Computed values

compound  space group  method  result
SrAu3In3  No. 59  r²SCAN  volumetric mass density 10.33 g/cm^3; energy relative to the most stable decomposition products -30 meV atom⁻¹; cohesive energy 3.31 eV/atom; Fermi-level density of states 0.34 per eV per atom
tetragonal La4Co3O10  -  GGA-PBE  formation enthalpy -2.37 eV/atom
Ba2Si  No. 62  GGA-PBE  volumetric mass density 4.35 g/cm^3; energy relative to the most stable decomposition products -20 meV atom⁻¹; cohesive energy 3.11 eV/atom; Fermi-level density of states 0.021 per eV per atom
NaB2F7  No. 15  r²SCAN  atomic volume 14.7 Å^3/atom
RhSb2  No. 14  GGA-PBE  magnetic moment per atom 0.00 μB per atom
NpNi  No. 227  r²SCAN  magnetic moment per atom 0.00 μB per atom
Li15Zn2Si3  No. 166  GGA-PBE  atomic volume 15.2 Å^3/atom
Cs2BaSnI6  No. 123  HSEsol  calculated lowest direct bandgap 1.56 eV; volumetric mass density 4.02 g/cm^3